Computed values

When shear displacement of 1/2[01-1] across the (011) slip plane in titanium digermanide (Fddd, orthorhombic) (between atomic planes 2.18 Å apart, axes b < a < c) is calculated with PBEsol on r²SCAN geometries (remark: not checked against measurements), the γ_usf with in-plane atomic positions held fixed and relaxation along the plane normal is 1430 mJ/m².